First-principles data

formula	symmetry	functional	shear modulus μ [GPa]	tensile modulus [GPa]	measured
CsCuO	Cmcm	r2SCAN	7	20	-
FeGaAl	I4mm	r2SCAN	98	231	-
Mn2SiO3(OH)2·H2O	Pca21	r²SCAN+U+rVV10	32	86	-
Sc<sub>3</sub>Sb<sub>2</sub>S	P-3m1, trigonal	r2SCAN	48	120	-
LaCoNiAs<sub>2</sub>	P4/nmm, tetragonal	r2SCAN	64	166	-
ferrotapiolite (FeTa<sub>2</sub>O<sub>6</sub>)	-	r2SCAN	88	231	-
Fe3Si2O8	P21/c	r²SCAN+U	68	175	-
Nb<sub>2</sub>Be<sub>17</sub>	R-3m, rhombohedral	r2SCAN	162	354	shear modulus 143 GPa (hR19), Young's modulus 320 GPa (hR19)
Co5Al4Ge	P4/mmm	r2SCAN	110	274	-
InAsS<sub>4</sub>	I-4, tetragonal	r2SCAN	11	27	-
Cs<sub>2</sub>In<sub>2</sub>As<sub>2</sub>O	C2/m, monoclinic	r²SCAN+rVV10	19	47	-
K<sub>3</sub>Au<sub>3</sub>Sb<sub>2</sub>	R-3m, rhombohedral	PBEsol	11	28	-
Mg<sub>2</sub>AgIn<sub>8</sub>	P4/mmm, tetragonal	r2SCAN	7	20	-
ordered MgSe<sub>0.5</sub>S<sub>0.5</sub>	R-3m, rhombohedral	r2SCAN	51	124	-
Cu<sub>7</sub>Mn<sub>11</sub>O<sub>24</sub>	P1, triclinic	r²SCAN+U	55	149	-
BaCrN<sub>2</sub>	Cmce, orthorhombic	r2SCAN	26	71	-